r²SCAN+rVV10 predicts that TaV2MoO6 (R3) (remark: doubtful: it includes the strain energy of another functional's geometry) has an energy of mixing ΔE_mix (reference states: V3MoO6 and Ta3MoO6, both in space group R3) of -39.98 meV per atom.